Simulation summary

Calculations on Fe at an interstitial site (Feᵢ) in HfZrO₄ (hafnium zirconate) (P1̄, #2) (atomically ordered alloy) with r2SCAN with HSE06 band edges (remark: a lower state may be missing; a charge may not be stable; the carriers may be the host's own; a further charge may be stable) yield a lowest stable charge of -2 e.
Calculations on substitutional Ru on the Mo site (Ru_Mo) in molybdenite (moly disulfide) (P6₃/mmc, #194) with DD-RSH-CAM (remark: a lower state may be missing) yield a lowest stable charge of -1 e.
Calculations on substitutional Ru on the Si site (Ru_Si) in 3C-carborundum (F4̄3m, #216) with DD-RSH-CAM yield a lowest stable charge of 0.00 e.
With r2SCAN with HSE06 band edges, we obtain for B at an interstitial site (Bᵢ) in sinoite (disilicon dinitride oxide) (remark: a lower state may be missing; a charge may not be stable; the carriers may be the host's own) a lowest stable charge of -3 e.
Calculations on Si at an interstitial site (Siᵢ) in c-boron nitride with HSE06 (remark: a lower state may be missing; the guest may have taken a host atom's site; this method missed its lab check) yield a lowest stable charge of 0.00 e.
Calculations on Gd on Zr's site in ZrSiO4 (I41/amd) with DD-RSH-CAM (remark: a lower state may be missing; a further charge may be stable; this method missed its lab check) yield a lowest stable charge of -1 e.
Calculations on Ti at an interstitial site (Tiᵢ) in Si (elemental silicon) with HSE06 (remark: a lower state may be missing; this method missed its lab check) yield a lowest stable charge of 0.00 e.
With r2SCAN with HSE06 band edges, we obtain for substitutional Cl on the C site (Cl_C) in B₄C (tetraboron carbide) (Cm, #8) (site 2a, first coordination shell 4 × B, average site–B distance 1.56 Å) (remark: the carriers may be the host's own; a further charge may be stable) a lowest stable charge of -2 e.
Calculations on substitutional Rh on the In site (Rh_In) in InP (indium monophosphide) with DD-RSH-CAM yield a lowest stable charge of -1 e.
With r2SCAN with HSE06 band edges, we obtain for Se on Ge's site in diamond-cubic Ge (Fd-3m) (remark: a further charge may be stable; this method missed its lab check) a lowest stable charge of 0.00 e.
With HSE06, we obtain for Fe at an interstitial site (Feᵢ) in B-ditantalum pentoxide (remark: a lower state may be missing; a further charge may be stable; this method missed its lab check) a lowest stable charge of 0.00 e.
Calculations on F at an interstitial site (Fᵢ) in monoclinic diarsenic triselenide (P2₁/c, #14) with DD-RSH-CAM (remark: a lower state may be missing; this method missed its lab check) yield a lowest stable charge of -1 e.